## clean anatase-TiO2(101) slab, surface Ti atom (bonded to 5 O, and to C of the adsorbate; 0.4 Å below the adsorbate-free surface's top heavy atom; one of 2 alike) beside the adsorbed product of the step AlMe2* → AlMe* + Me* (earlier: AlMe3 monomer dissociates at its bond to Me), coverage 0.86 per nm²
r²SCAN ΔSCF on r²SCAN+rVV10 geometries results
remark: its lab check passed, but had no case like this; the product may have lower forms; less sure for a transition metal in a compound
Ti 2p3/2 core-level shift with respect to the substrate line: -0.59 eV
initial-state contribution to the Ti 2p3/2 core-level shift relative to the substrate peak: -0.81 eV
Ti 2p3/2 core-level shift from the substrate line (final-state part only): 0.22 eV

## clean (100) surface of TiN, surface Ti atom (bonded to 5 N and H; 0.1 Å below the adsorbate-free surface's top heavy atom; one of 3 alike) beside the adsorbed product of the step SiH3(NSi2H6) → SiH3* + NSi2H6*, coverage 0.86 per nm²
PBEsol ΔSCF on r²SCAN+rVV10 geometries results
remark: its lab check passed, but had no case like this; the program warned about the relaxation's electronic state; the product may have lower forms
Ti 2p3/2 core-level shift with respect to the substrate line: 0.01 eV